| Crystal | Space group | Theory | Remark | ΔH_mix relative to AgInSe2 (I-42d) and AgAlSe2 (I-42d) [meV per atom] |
|---|---|---|---|---|
| InAlAg2Se4 | No. 5 | r2SCANh | doubtful: it includes the strain energy of another functional's geometry | 0.183 |